First-principles data

- Na2MnF6 (space group P-31m): SOGGA11-X maximum site-projected spin moment 2.944 Bohr magnetons